Calculated properties

- Ca2 Ga2 La1 O8 Y1 in P2_1/m: HSE06 calculated minimum direct band gap 5.27 eV